AlN (wurtzite), Ca content 16.7% and Zr content 16.7% of cation sites ((0001) film, ε_xx = ε_yy = +1%, single SQS cell (Al₃₂Ca₈Zr₈N₄₈)) was studied in HSE06 on r2SCAN+rVV10 geometries (remark: this method missed its lab check), where its theoretical bandgap (counting any defect levels) equals 2.63 eV.
Al₀.₆₇Sc₀.₃₃N (wurtzite), Mg content 2.08% and Ti content 2.08% of cation sites (zero stress, single Al₃₀Sc₁₆TiMgN₄₈ SQS, lowest-energy unconstrained switching path found, 48 f.u. reversed) was studied in HSE06 on r2SCAN+rVV10 geometries, where its theoretical bandgap (at the transition state) equals 2.72 eV.